First-principles data

We ran r2SCAN on SnSTe (F-43m) and found that its computed bandgap energy is 0.00 eV.